First-principles data

When monoclinic GeSi7 [No. 8] is calculated with r2SCAN meta-GGA, the average Ge-site bond length (4 nearest neighbors) is 2.393 angstrom.